{"formula": "MnCo2", "sg": "Fd-3m", "case": "Fe substituting for Mn, 1 in 8", "xc": "PET-OMat-S (machine-learned potential)", "substitutional energy [eV]": 0.19}
{"formula": "orthorhombic AlB2P3", "sg": "Pmm2", "case": "Ge_Al defect, 1 in every 8 substituted", "xc": "r²SCAN-L", "remark": "doubtful: it includes the strain energy of another functional's geometry", "substitutional energy [eV]": 1.66}
{"formula": "tetragonal YAu2 intermetallic", "sg": "I4/mmm", "case": "In_Au defect, 1 in every 18 substituted", "xc": "hybrid DFT (HSE06)", "substitutional energy [eV]": 0.76}
{"formula": "hexagonal Ni2Cu3Al3 intermetallic", "sg": "P-62m", "case": "In_Al defect, 1 in every 9 substituted", "xc": "BEEF-vdW", "substitutional energy [eV]": 1.30}
{"formula": "rhombohedral Sc2Se3 (scandium selenide)", "sg": "R-3m", "case": "Br_Se defect (6-fold site), 1 in every 21 substituted", "xc": "DFT-LDA", "remark": "doubtful: it includes the strain energy of another functional's geometry", "substitutional energy [eV]": 0.53}
{"formula": "hexagonal MgCu2In intermetallic", "sg": "P6_3/mmc", "case": "Au_Cu defect, 1 in every 12 substituted", "xc": "optB88-vdW", "remark": "doubtful: it includes the strain energy of another functional's geometry", "substitutional energy [eV]": -0.65}
{"formula": "tetragonal Co2B (cobalt boride)", "sg": "I4/mcm", "case": "Sc_Co defect, 1 in every 16 substituted", "xc": "SevenNet-l3i5 (machine-learned potential)", "substitutional energy [eV]": -0.37}
{"formula": "CsNaPH", "sg": "P3m1", "case": "Ca substituting for Na, 1 in 9", "xc": "DFT (r2SCAN)", "substitutional energy [eV]": -0.03}
{"formula": "hexagonal Zr5ZnSn3 intermetallic", "sg": "P6_3/mcm", "case": "Al_Zn defect, 1 in every 4 substituted", "xc": "r²SCAN+SOC", "remark": "doubtful: it includes the strain energy of another functional's geometry", "substitutional energy [eV]": -0.19}
{"formula": "vesignieite BaH2Cu3V2O10", "sg": "C2/m", "case": "P_O defect (site 1 of 4), 1 in every 20 substituted", "xc": "DFT (r2SCAN)", "remark": "not the ground state", "substitutional energy [eV]": 4.24}
{"formula": "tetragonal CsMg2Zn2As3 (cesium magnesium zinc arsenide)", "sg": "P-4m2", "case": "Sr_Cs defect, 1 in every 4 substituted", "xc": "hybrid DFT (HSE06)", "remark": "doubtful: it includes the strain energy of another functional's geometry", "substitutional energy [eV]": 0.57}
{"formula": "trigonal Au7Cu2 intermetallic", "sg": "P-31m", "case": "Zn_Au defect (next to 6 Au and 6 Cu), 1 in every 21 substituted", "xc": "DFT (PBEsol)", "substitutional energy [eV]": -0.38}